DFT results

compound & symmetry & case & functional & volume per atom [Å³/atom] \\
\hline
SbNbS4 & P-6m2 & - & PBE+D3(BJ) & 20 \\
NaTi$_2$CAs & P4mm & ε_[100] = -3.6%, uniaxial & RPBE & 20 \\